[transition-state theory on rev-vdW-DF2//r2SCAN+rVV10] bare W(110), reaction [C11H26NSi]* + HfCp(NMe2)3 → NMe2* + [C11H26NSi]Hf(C5H5)(NMe2)2* (HfCp(NMe2)3 = (cyclopentadienyl)tris(dimethylamido)hafnium) at a full inhibitor layer of (dimethylamino)dimethyl(octyl)silane (bound by SiMe2(nOct)(NMe2) → SiC11H26N* + CH3*; 1.3 per nm²), 1.48 nm² cell, gas at 10 Pa (remark: not checked against measurements; from a constrained structure, not a true saddle; the final products' energy is unknown; with estimated vibrations): common logarithm of the net per-site reaction rate in s⁻¹ at 150 °C, competition from other reactions ignored = -50.7, common logarithm of the net per-site reaction rate in s⁻¹ at 250 °C, competition from other reactions ignored = -42.4, common logarithm of the net per-site reaction rate in s⁻¹ at 350 °C, competition from other reactions ignored = -36.7